compound  symmetry  functional  remark  ΔE_mix vs. Im-3m Sb and Im-3m Bi [meV/atom]
BiSb3  #225  PBEsol  doubtful: the cell and its end members may not have kept one structure  5.172